nickel disilicide (space group Fm3̄m), N at an interstitial site (Nᵢ), in equilibrium with NH₃ and H₂ at 1 bar each, compound phases excluded | RPBE on rescaled r2SCAN geometries (remark: not checked against measurements) | log10 of the solubility in N atoms per host atom (100 °C) -29.4 | log10 of the solubility in N atoms per host atom (400 °C) -15.4 | log10 of the solubility in N atoms per host atom (800 °C) -8.7